First-principles data

Formula, Space group, System, Method, Remark, Result
triclinic Na4NiTeO6, P-1, -, r2SCAN+U, -, maximum phonon wavenumber 693 1/cm; frequency of the highest longitudinal optical (LO) mode at the Γ point 693 1/cm; mean vibrational frequency 334 1/cm; ΘD from the first moment of the phonon DOS 640 K; largest phonon band gap 8 1/cm; phonon zero-point energy EZP 62.1 meV atom⁻¹
SrTiTeO6, P312, holes, HSE06 + spin-orbit coupling, "The holes are so heavy that they may hop rather than move in bands, which the calculation assumes", absolute Seebeck coefficient S(T = 300 K) at doping level N = 1e+18 cm⁻³ 784 uV/K; absolute Seebeck coefficient S(T = 300 K) at doping level N = 1e+19 cm⁻³ 586 uV/K; absolute Seebeck coefficient S(T = 300 K) at doping level N = 1e+20 cm⁻³ 387 uV/K; absolute Seebeck coefficient S(T = 300 K) at doping level N = 1e+21 cm⁻³ 186 uV/K